| formula | case | method | remark | elastic constant C44 [GPa] | elastic constant C55 [GPa] | elastic constant C66 [GPa] |
|---|---|---|---|---|---|---|
| Pca2₁ ZrO2 with Mg on 3.12% and W on 3.12% of the cation sites | stress-free, one Zr30MgWO64 SQS, monodomain, 1 = long axis, 3 = polarization direction with fluorite as the nonpolar reference | HSE06 | not checked against measurements | 85 | 74 | 113 |
| polar orthorhombic (Pca21) Hf0.5Zr0.5O2 with Y on 6.25% of the cation sites, Ti on 3.12% of the cation sites and compensating vacancies on 1.56% of the O sites | stress-free, one quasi-random Zr15Hf14Y2TiO63 cell, single domain, axis 1 the long one and 3 along the polarization as counted from fluorite | r²SCAN | not checked against measurements | 81 | 72 | 113 |
| polar orthorhombic HfO2 (Pca2₁) with N on 3.12% of anion sites, charge-compensated by vacancies on 1.56% of O sites | 0% biaxially strained single-domain (111) film, Hf32O61N2 cell, axes 1 and 3 along the long axis and the fluorite-referenced polarization, respectively | r²SCAN | not checked against measurements | 92 | 88 | 126 |
| polar orthorhombic (Pca21) HfO2 with In on 6.25% of the cation sites and compensating vacancies on 1.56% of the O sites | (001) film at -2% biaxial strain, one quasi-random Hf30In2O63 cell, single domain, axis 1 the long one and 3 along the polarization as counted from fluorite | r2SCAN+rVV10 | not checked against measurements | 95 | 100 | 142 |
| cerium-doped ZrO2 in the polar Pca2_1 phase, Ce on 6.25% of cation sites | (111) thin film under -2% epitaxial strain, equal biaxial, one Zr30Ce2O64 SQS supercell, single-domain, Cartesian 1 along the longest lattice vector of the polar cell, 3 along +P with fluorite as the zero of polarization | LDA | not checked against measurements | 85 | 93 | 130 |
| Pca21-phase ZrO2 with germanium on 6.25% of its cation sites and charge-uncompensated vacancies on 1.56% of its O sites | stress-free, one Zr30Ge2O63 SQS, monodomain, 1 = long axis, 3 = polarization direction with fluorite as the nonpolar reference | LDA | not checked against measurements | 76 | 77 | 110 |
| polar orthorhombic (Pca21) HfO2 with La on 6.25% of the cation sites and compensating vacancies on 1.56% of the O sites | (111) thin film under -3% epitaxial strain, equal biaxial, one Hf30La2O63 SQS supercell, single-domain, Cartesian 1 along the longest lattice vector of the polar cell, 3 along +P with fluorite as the zero of polarization | r²SCAN | not checked against measurements | 87 | 77 | 114 |
| polar orthorhombic (Pca21) ZrO2 with Ba on 6.25% of the cation sites and compensating vacancies on 3.12% of the O sites | (111) film at -2% biaxial strain, one quasi-random Zr30Ba2O62 cell, single domain, axis 1 the long one and 3 along the polarization as counted from fluorite | r2SCAN+rVV10 | not checked against measurements | 85 | 80 | 102 |
| polar orthorhombic (Pca21) HfO2 with Ce on 12.5% of the cation sites | (001) film at +2% biaxial strain, one quasi-random Hf28Ce4O64 cell, single domain, axis 1 the long one and 3 along the polarization as counted from fluorite | r2SCAN+rVV10 | not checked against measurements | 86 | 67 | 101 |
| polar orthorhombic (Pca21) ZrO2 | (111) film at +2% biaxial strain, single domain, axis 1 the long one and 3 along the polarization as counted from fluorite | PBEsol | not checked against measurements | 76 | 65 | 103 |
| Pca21-phase ZrO2 in which Si fills adjacent cation planes normal to a in turn, on 12.5% of the cation sites | zero external stress, Zr28Si4O64 periodic cell, one domain, index 1 for the long axis and 3 for the polar axis, pointing along P relative to fluorite | LDA | not checked against measurements | 79 | 67 | 109 |
| polar orthorhombic (Pca21) HfO2 with Pr on 6.25% of the cation sites and compensating vacancies on 1.56% of the O sites | stress-free, one quasi-random Hf30Pr2O63 cell, single domain, axis 1 the long one and 3 along the polarization as counted from fluorite | r²SCAN | not checked against measurements | 90 | 79 | 116 |
| titanium-doped Hf0.5Zr0.5O2 in the polar Pca2_1 phase, Ti on 6.25% of cation sites | (001) thin film under -3% epitaxial strain, equal biaxial, one Hf15Zr15Ti2O64 SQS supercell, single-domain, Cartesian 1 along the longest lattice vector of the polar cell, 3 along +P with fluorite as the zero of polarization | PBEsol | not checked against measurements | 88 | 102 | 153 |
| polar orthorhombic (Pca21) ZrO2 with Ge on 6.25% of the cation sites | stress-free, one quasi-random Zr30Ge2O64 cell, single domain, axis 1 the long one and 3 along the polarization as counted from fluorite | r2SCAN+rVV10 | not checked against measurements | 78 | 63 | 101 |
| polar orthorhombic (Pca21) HfO2 with B on 12.5% of the cation sites and compensating vacancies on 3.12% of the O sites | stress-free, one Hf28B4O62 SQS, monodomain, 1 = long axis, 3 = polarization direction with fluorite as the nonpolar reference | PBEsol | not checked against measurements | 63 | 62 | 69 |
| polar orthorhombic (Pca21) Hf0.5Zr0.5O2 with Ca on 3.12% of the cation sites and compensating vacancies on 1.56% of the O sites | (111) film at +1% biaxial strain, one quasi-random Zr16Hf15CaO63 cell, single domain, axis 1 the long one and 3 along the polarization as counted from fluorite | r²SCAN | not checked against measurements | 82 | 72 | 108 |
| polar orthorhombic (Pca21) ZrO2 with Ge on 6.25% of the cation sites | (111) film at -2% biaxial strain, one quasi-random Zr30Ge2O64 cell, single domain, axis 1 the long one and 3 along the polarization as counted from fluorite | LDA | not checked against measurements | 80 | 76 | 120 |
| polar orthorhombic (Pca21) ZrO2 with Ti on 6.25% of the cation sites | (111) film at -3% biaxial strain, one quasi-random Zr30Ti2O64 cell, single domain, axis 1 the long one and 3 along the polarization as counted from fluorite | LDA | not checked against measurements | 88 | 104 | 142 |
| cerium-doped HfO2 in the polar Pca2_1 phase, Ce on 6.25% of cation sites | (111) thin film under +2% epitaxial strain, equal biaxial, one Hf30Ce2O64 SQS supercell, single-domain, Cartesian 1 along the longest lattice vector of the polar cell, 3 along +P with fluorite as the zero of polarization | PBEsol | not checked against measurements | 81 | 66 | 108 |
| Sr-doped polar orthorhombic ZrO2 (Pca2₁) with Sr on 6.25% of cation sites, compensating vacancies on 3.12% of O sites, and the dopants filling adjacent cation planes normal to b in turn | zero external stress, Zr30Sr2O62 periodic cell, one domain, index 1 for the long axis and 3 for the polar axis, pointing along P relative to fluorite | HSE06 | not checked against measurements | 80 | 59 | 95 |
| polar orthorhombic (Pca21) ZrO2 with Yb on 12.5% of the cation sites and compensating vacancies on 3.12% of the O sites | stress-free, one Zr28Yb4O62 SQS, monodomain, 1 = long axis, 3 = polarization direction with fluorite as the nonpolar reference | PBEsol | not checked against measurements | 49 | 59 | 90 |
| Pca2₁ Hf0.5Zr0.5O2 with In on 3.12% and Ta on 3.12% of the cation sites | stress-free, one Hf15Zr15InTaO64 SQS, monodomain, 1 = long axis, 3 = polarization direction with fluorite as the nonpolar reference | LDA | not checked against measurements | 90 | 96 | 135 |
| Y,Ti-codoped polar orthorhombic (Pca2_1) HfO2 with Y on 6.25% and Ti on 3.12% of the cation sites and compensating vacancies on 1.56% of the O sites | stress-free, one Hf29Y2TiO63 SQS, monodomain, 1 = long axis, 3 = polarization direction with fluorite as the nonpolar reference | PBEsol | not checked against measurements | 82 | 79 | 117 |
| polar orthorhombic (Pca21) Hf0.5Zr0.5O2 with Er on 6.25% of the cation sites and compensating vacancies on 1.56% of the O sites | (001) thin film under +2% epitaxial strain, equal biaxial, one Hf15Zr15Er2O63 SQS supercell, single-domain, Cartesian 1 along the longest lattice vector of the polar cell, 3 along +P with fluorite as the zero of polarization | PBEsol | not checked against measurements | 76 | 61 | 92 |